DFT results

Calculations on RbLiCeO<sub>3</sub> (Cmcm) with r2SCAN meta-GGA yield a shear modulus μ of 33 GPa and a Young's modulus of 83 GPa.

With r2SCAN+rVV10, we obtain for K<sub>2</sub>PtTe<sub>2</sub> (Cmc2<sub>1</sub>) a shear modulus μ of 9 GPa and a Young's modulus of 24 GPa.